First-principles data

PtTe3 in C2/m by r²SCAN+rVV10 -> net magnetic moment μ 0.00 μ_B/atom